Calculations on hexagonal Y2InGaO6 [P-6m2, #187] (+3.6% shear deformation between [11-20] and [0001]) with GGA-PBE yield a hole effective mass m_h* harmonically averaged over directions of 1.242 mₑ, an energy difference ΔE with respect to the unstrained lattice of 4.268 meV per atom and a τ of 2.785 GPa.

With GGA-PBEsol, we obtain for monoclinic ordered In0.5Ga1.5O3 [Cm, #8] (under 3 GPa pressure) (remark: doubtful) a hole effective mass m_h* harmonically averaged over directions of 0.831 mₑ.

With r²SCAN+rVV10, we obtain for rhombohedral ordered In0.5Al0.5P [R3m, #160] (uniaxial [11-20] strain of +1.2%) a hole effective mass m_h* harmonically averaged over directions of 0.292 mₑ, an energy difference ΔE with respect to the unstrained lattice of 1.109 meV per atom and a uniaxial stress (+ tensile, − compressive) of 1.286 GPa.

Calculations on tetragonal SrPbTi2O6 [P4/mmm, #123] with RPBE (remark: doubtful) yield a hole effective mass m_h* harmonically averaged over directions of 1.520 mₑ.